At the r2SCAN+rVV10 level, a 3-layer stack of BN in Ab Bc Cb stacking (stacking sequence read from the bottom up, capital letters denote anions) (remark: not checked against measurements) shows an average electrostatic potential at the atoms of layer 2 relative to those of layer 1 (layers numbered from the bottom) of 139.3 mV, a transferred electron density Δn from layer 1 (lower) to layer 2 (upper) of -3.26 ×10¹² cm⁻², an average electrostatic potential at the atoms of layer 3 relative to those of layer 2 (layers numbered from the bottom) of -20.4 mV and a transferred electron density Δn from layer 2 (lower) to layer 3 (upper) of 0.16 ×10¹² cm⁻².
At the HSE06 on r2SCAN+rVV10 geometries level, few-layer WS₂ (5 layers, stacking order AbA-BcB-AbA-CaC-AcA) (stacking sequence read from the bottom up, capital letters denote anions) (remark: not checked against measurements) shows an average electrostatic potential at the atoms of layer 2 relative to those of layer 1 (layers numbered from the bottom) of -41.3 mV, an average electrostatic potential at the atoms of layer 3 relative to those of layer 2 (layers numbered from the bottom) of 49.4 mV, an average electrostatic potential at the atoms of layer 4 relative to those of layer 3 (layers numbered from the bottom) of 49.0 mV and an average electrostatic potential at the atoms of layer 5 relative to those of layer 4 (layers numbered from the bottom) of -6.5 mV.